Formula & Symmetry & System & Method & Remark & Result & experiment \\
\hline
Zr3Ba4O10 & I4/mmm, No. 139 & - & HSE06 & - & atomic volume 15.6 A^3/atom & - \\
ZrSe3 & Cmcm & at 3 GPa & rev-vdW-DF2 & - & D(E) averaged from about 0.2 eV below to about 0.2 eV above E_F 0.270 states/eV per atom & - \\
C2H10N2OTe3W & P21/c, No. 14 & - & rSCAN & - & hole effective mass m_h* harmonically averaged over directions 1.184 m_e & - \\
Sn2Ru & I4/mcm, No. 140 & - & r²SCAN-L & - & D(E) averaged from about 0.4 eV below to about 0.4 eV above E_F 0.680 states/eV per atom & - \\
TaNbPd4 & Cmmm & -1% biaxial strain in the (001) plane & r²SCAN & - & D(E) averaged from about 0.2 eV below to about 0.2 eV above E_F 0.509 states/eV per atom; E_strain 4.419 meV/atom; average in-plane normal stress (+ tensile, − compressive) -4.677 GPa & - \\
Tl4SrBaSe4 & P2/m, No. 10 & constrained to the BaSrTl4S4 lattice & LDA & - & computed minimum vertical band gap 1.216 eV & - \\
BiRhSe & P213, No. 198 & at p = 3 GPa & B3PW91 & - & computed VBM–CBM gap 1.40 eV & - \\
CuAg9 & P4/m, No. 83 & - & PBEsol & - & atomic volume 16.1 A^3/atom & - \\
Pd8Fe & I4/mmm, No. 139 & - & EAM (force field) & - & compression modulus 198 GPa & - \\
MoBaS3 & Pm-3m, No. 221 & - & RPA@r²SCAN & - & E_f -1.32 eV per atom & - \\
HgAu2SiSe3Te & Cm, No. 8 & constrained to the Ag2HgSiSe3Te lattice & r²SCAN & doubtful: so small a gap may close between the k-points & computed VBM–CBM gap 0.06 eV & - \\
CaSnSb2O8 & C2/m & - & PBEsol & doubtful: it relaxed to a cell whose proportions differ from the given one's by over 8% & E_f -1.85 eV per atom & - \\
Sr3CaAg8 & C2 & at 1 GPa & r²SCAN & - & longest Ag bond length in the first coordination shell 3.505 Å; relative volume change -1.968 % & - \\
Ga2Bi2BaO7 & R32, No. 155 & - & PBEsol & - & computed VBM–CBM gap 3.16 eV & - \\
Ga6P4SbAs & C222, No. 21 & - & r²SCAN & - & hole effective mass m_h* harmonically averaged over directions 0.181 m_e; G_VRH 50.68 GPa; modulus of elasticity (Hill average) 124.8 GPa; Voigt-Reuss-Hill Poisson ratio ν_VRH 0.232; empirical Vickers hardness estimate 7.653 GPa & - \\
NiCo3Mn4 & P4/mmm, No. 123 & - & MEAM (force field) & - & frequency of the lowest Γ-point optical mode (negative values denote imaginary frequencies) 97.80 cm^-1 & - \\
Ga6NP4As & P3m1, No. 156 & - & PBEsol & - & G_VRH 47.12 GPa; modulus of elasticity (Hill average) 119.8 GPa; single-crystal elastic constant C11 149.8 GPa; single-crystal elastic constant C12 61.25 GPa; single-crystal elastic constant C13 44.44 GPa; single-crystal elastic constant C33 184.8 GPa & - \\
C20H14P2O2 & P-1, No. 2 & - & LDA & doubtful: it includes the strain energy of another functional's geometry & E_f -0.06 eV per atom & - \\
Nb2BiScBa2O9 & Cmmm, No. 65 & - & LDA & doubtful: it includes the strain energy of another functional's geometry & E_f -2.97 eV per atom & - \\
InCuCoCr & P4/nmm, No. 129 & - & PBEsol & - & E_f 0.22 eV per atom & - \\
CdNb2Ti & P42/mmc, No. 131 & - & PET-OMat-S (machine-learned potential) & - & single-crystal elastic constant C44 8.37 GPa; Voigt-Reuss-Hill Poisson ratio ν_VRH 0.433; v_L (polycrystal) 4.377 km s⁻¹; transverse elastic wave velocity in the polycrystal 1.500 km s⁻¹; θ_D^el 191.9 K & - \\
Cs2CaCu2S4 & C2/m & - & PBEsol & - & frequency of the lowest Γ-point optical mode (negative values denote imaginary frequencies) 50.98 cm^-1 & - \\
Ni4CoY2Ge3 & P-4m2, No. 115 & - & optB88-vdW & doubtful & net spin moment 0.19 μB/atom & - \\
calcium molybdate (CaMoO4) & P4/nbm, No. 125 & - & HSE06 & - & E_f -2.54 eV per atom & CaMoO4 (I41/a): formation enthalpy -1541.4 kJ/mol (single crystal, 298 K) \\
MnCrFe2 & Fm-3m, No. 225 & - & r²SCAN & doubtful & atomic volume 12.3 A^3/atom & - \\
Mo5Cr3 & Im-3m, No. 229 & - & HSE06 & - & D(E) averaged from about 0.2 eV below to about 0.2 eV above E_F 0.288 states/eV per atom & - \\
Co2CuIn4 & C2/m & - & HSE12s & - & computed VBM–CBM gap 0.00 eV & - \\
AgRh7 & Fm-3m, No. 225 & +1.2% isotropic strain within the (001) plane & HSEsol & - & D(E) averaged from about 0.2 eV below to about 0.2 eV above E_F 0.879 states/eV per atom; E_strain 4.198 meV/atom; average in-plane normal stress (+ tensile, − compressive) 4.152 GPa & - \\
TaHfK2O6 & P4/mmm, No. 123 & P4/mmm ordering, 67% unlike pairs & PBEsol & - & atomic volume 13.4 A^3/atom & - \\
Bi3CuRh4La2 & P-4m2, No. 115 & - & MACE-MPA-0 (machine-learned potential) & doubtful: it relaxed to a cell whose proportions differ from the given one's by over 8% & E_f -0.49 eV per atom & - \\
PdAuAgIn & F-43m & - & r²SCAN & - & atomic volume 17.5 A^3/atom & - \\
Ti3MoAl2 & Cmmm & -3% biaxial strain in the (100) plane & EAM (force field) & - & atomic volume 16.9 A^3/atom & - \\